Computed values

Within HSE12s, a (100)-oriented film of Mn<sub>5</sub>Ge (thickness t ≈ 7 Å) (remark: doubtful) is found to have a vacuum work function of 3.86 eV.